Calculated properties

At the r2SCAN meta-GGA level, AlAs2In2Sb (space group No. 44) (uniaxial [001] strain of +2.4%) shows a lattice constant a of 4.279 Å, a lattice constant b of 4.309 Å, a lattice constant c of 18.81 Å, a density of 5.059 g/cm³, a mean distance to the nearest neighbour of 2.613 Å and a shortest distance from Al to its first shell of neighbours of 2.526 Å.
According to PBE+D3(BJ), O4Pb3Zn (space group No. 107) has a mean electron effective mass of 0.48 m_e.
According to r2SCAN meta-GGA, a two-dimensional (2D) nanosheet of ReSeTe has a density of states within about 0.2 eV of the Fermi level of 0.758 states/eV per atom.
According to DFT (PBEsol), MgZn4O5 (space group C2/m) (+2.25% uniaxial strain along [001], other dimensions held) has a mean electron effective mass of 0.21 m_e.
According to WC, gallium(III) antimonide (GaSb) (space group No. 119) (pressure: 1.5 GPa) has a density of states within about 0.2 eV of the Fermi level of 0.384 states/eV per atom and a mean Fermi velocity of 12.12 10⁵ m/s.
At the DFT (PBE) level, O9Pb3Ti2Zr (space group No. 123) shows a mean electron effective mass of 0.71 m_e.
According to DFT (PBEsol), HO3Ta (space group No. 167) (pressure: 4 GPa) has a volume of 8.7 Å³/atom.
According to r2SCAN meta-GGA, IKO4 (space group No. 88) (in the KO4Br lattice) has a mean electron effective mass of 0.69 m_e.
At the Stillinger-Weber (force field) level, CdS2Se2Zn3 (space group No. 35) shows a volume of 22.6 Å³/atom.
At the PET-OMAD-S (machine-learned potential) level, Ti3NbSi4 (space group Pmmm) shows a formation energy of -0.57 eV/atom.
At the MEAM (force field) level, Si5C3 (space group Pm) (+2% uniaxial strain along [100], other dimensions held) shows an energy relative to the unstrained cell of 3.778 meV/atom and a uniaxial stress, positive in tension of 4.748 GPa.
At the LAK level, Si4Ti3Zr (space group No. 47) (remark: doubtful: it includes the strain energy of another functional's geometry) shows a formation energy of -0.41 eV/atom.
At the DFT (PBEsol) level, Al2AsSb (space group No. 115) (in the Ga2SbAs lattice) shows an elastic constant C33 of 96.07 GPa, an elastic constant C44 of 42.58 GPa, a longitudinal speed of sound in a polycrystal of 5.215 km/s, a transverse speed of sound in a polycrystal of 2.858 km/s and an elastic Debye temperature of 322.0 K.
According to HSE06 hybrid DFT, a two-dimensional (2D) nanosheet of moly disulfide (MoS2) has an electron affinity of 4.24 eV.
At the DFT (PBE) level, HfO5W (space group No. 6) (ε_biax = +1.5% in the (100) plane, all other strains zero) shows an energy relative to the unstrained cell of 5.884 meV/atom and a mean in-plane stress, positive in tension of 4.795 GPa.
At the DFT (PBEsol) level, WMoSeTe2S (space group P3m1) (+1.5% biaxial strain in the (0001) plane, other dimensions held) shows a calculated band gap of 0.30 eV.